potassium tin bromide (KSn2Br5) [I4/mcm, tetragonal] | r²SCAN | net magnetic moment: 0.00 μB per atom
MgHgPO4 [C2/c, monoclinic] | r2SCAN+rVV10 | formation energy: -2.27 eV per atom
BaAuSF [Cmme] | r2SCAN+rVV10 | calculated band gap: 1.87 eV
Ba3Th3Sb2As4 [P-3m1, trigonal] | r2SCAN+rVV10 | calculated band gap: 0.13 eV
barium zinc molybdenum oxide (Ba2ZnMoO6) [Fm-3m, cubic] | r²SCAN | density: 6.62 g/cm³ | energy above competing phases: -6 meV/atom | cohesive energy: 5.41 eV/atom
ThNiAsN [P4/nmm, tetragonal] | r2SCAN+rVV10 | least plasma energy over polarisations: 0.75 eV | share of sunlight that a flat surface absorbs: 59 % | plasmonic quality −ε1/ε2 at 633 nm: 0.00 | reflectance at 633 nm: 36 %
BaPd intermetallic [Fm-3m, cubic] | r²SCAN | volume: 33.4 Å³ per atom
rubidium zinc oxide (Rb4ZnO3) [P63/mmc, hexagonal] | r²SCAN | formation energy: -1.17 eV per atom
Cs3Ca2Br7 [I4/mmm] | r2SCAN+rVV10 | formation energy: -2.22 eV per atom
RbZr3C2O2 [R-3m, rhombohedral] | PBEsol | density: 6.22 g/cm³ | states at Fermi level: 0.12 per eV per atom
NaAgAl [Cmcm] | r²SCAN | formation energy: -0.07 eV per atom
calcium telluride (CaTe3) [Cmcm, orthorhombic] | r2SCAN+rVV10 | net magnetic moment: 0.00 μB per atom
Ti2MoAl intermetallic [Fm-3m, cubic] | PBEsol, at 300 K with vibrations | volume at 300 K with vibrations by PBEsol: 15.66 Å³ per atom
SrBe3O4 [P-62c] | r²SCAN | electronic permittivity by r2SCAN: 2.98
ZrBr2Cl2 [Cmmm] | HSE06 | calculated least direct gap: 2.71 eV
zinc-blende Ge0.5Si0.5 | r²SCAN | density: 3.92 g/cm³ | energy above competing phases: 14 meV/atom | cohesive energy: 4.26 eV/atom
lanthanum rhenium nitride (LaReN2) [P4/mmm, tetragonal] | r²SCAN | net magnetic moment: 0.00 μB per atom
potassium lanthanum molybdenum oxide (KLaMo2O6) [Fm-3m, cubic] | r²SCAN | spin polarisation of the current, negative for the minority spin: 0.0 % | lowest plasma frequency of any direction: 3.35 eV | highest plasma frequency of any direction: 3.35 eV | resistivity times mean free path: 20.8 10⁻¹⁶ Ω m² | resistivity times mean free path, along the best axis: 20.8 10⁻¹⁶ Ω m² | resistivity times mean free path, along the worst axis: 20.8 10⁻¹⁶ Ω m²
sodium telluride (NaTe) [P63/mmc, hexagonal] | r2SCAN+rVV10 | formation energy: -0.82 eV per atom [experimental value: NaTe (phase not stated): formation enthalpy -173.3 kJ/mol]
TiWRe2 intermetallic [Fm-3m, cubic] | r²SCAN | phonon-limited resistivity at 300 K along the best direction in r2SCAN: 10.33 μΩ cm | ratio of the highest to the lowest resistivity by direction in r2SCAN: 1 | phonon-limited resistivity at 77 K by Ziman's formula in r2SCAN: 1.26 μΩ cm | rise of the phonon-limited resistivity with temperature at 300 K in r2SCAN: 0.379 % per K | Drude lifetime of the electrons at 300 K: 30.4 fs | plasma energy in r2SCAN: 3.95 eV
W3P2Se6F6 [P321, trigonal] | r2SCAN+rVV10 with independent particles and HSE06's gap | electronic permittivity by independent particles: 6.80 | spread of the onset of absorption between polarisations: 1.31 eV | limiting solar efficiency of a film 500 nm thick: 21.1 % | absorption coefficient at 589 nm: 7.72 per μm
filled skutterudite LaOs4As12 | r²SCAN | density: 9.47 g/cm³ | energy above competing phases: -24 meV/atom | cohesive energy: 4.61 eV/atom | states at Fermi level: 0.53 per eV per atom
magnesium copper germanide (MgCuGe) [P4/nmm, tetragonal] | r²SCAN | ratio of the second-greatest to the greatest of the three principal plasma energies: 1
cubic CsSnI3 [Pm-3m, cubic] | r2SCAN+rVV10 | density: 4.51 g/cm³ | energy above competing phases: 27 meV/atom | cohesive energy: 2.76 eV/atom
Ba4PtCd3 intermetallic [Im-3m, cubic] | r2SCAN+rVV10 | density: 6.67 g/cm³ | energy above competing phases: 99 meV/atom | cohesive energy: 2.75 eV/atom | states at Fermi level: 0.73 per eV per atom
BeThB2O6 [P21, monoclinic] | r²SCAN | electronic permittivity: 3.97 | lowest optical vibration at Γ: 72 cm⁻¹ | highest vibration at Γ, with the longitudinal shift: 1206 cm⁻¹ | mean frequency of the polar vibrations: 130 cm⁻¹
Gd2SnS2I4 [P-3m1, trigonal] | r2SCAN+rVV10 | net magnetic moment: 0.00 μB per atom
SrTl2 intermetallic [P63/mmc, hexagonal] | r²SCAN | formation energy: -0.45 eV per atom
sodium iodide (NaI) [P63/mmc, hexagonal], temperature: 300 | r2SCAN+rVV10 | lattice thermal conductivity in its best direction at 300 K by the Boltzmann equation in r2SCAN: 1.37 W/(m K) | lattice thermal conductivity in its worst direction at 300 K by the Boltzmann equation in r2SCAN: 1.20 W/(m K) | ratio of the best direction's lattice thermal conductivity to the worst's at 300 K by the Boltzmann equation in r2SCAN: 1.14 | mean lattice thermal conductivity with one isotope of each element at 300 K by the Boltzmann equation in r2SCAN: 1.26 W/(m K) | mean width of the phonons, as a share of their frequency, at 300 K by the Boltzmann equation in r2SCAN: 7.1 % | share of the lattice thermal conductivity that is tunnelling between modes at 300 K by the Boltzmann equation in r2SCAN: 6 %
nickel beryllium arsenide (Ni3Be3As2) [R-3m, rhombohedral] | r²SCAN | volume: 11.2 Å³ per atom
cesium gallium tungsten oxide (Cs3GaWO6) [C2, monoclinic], no spin | r²SCAN | calculated least direct gap: 4.04 eV
potassium silver vanadium sulfide (K2AgVS4) [Fddd, orthorhombic] | the Bethe-Salpeter equation (on r2SCAN's bands) | binding energy of the lowest singlet exciton by the Bethe-Salpeter equation: 0.949 eV | height of the first bright exciton above the lowest singlet: 269 meV | separation of the lowest singlet from the first that isn't dark: 235 meV | total oscillator strength of the first bright exciton: 0.12 per nm³ | best-polarised oscillator strength of the first bright exciton: 0.4 per nm³ | height of the lowest singlet exciton above the lowest triplet: 148.3 meV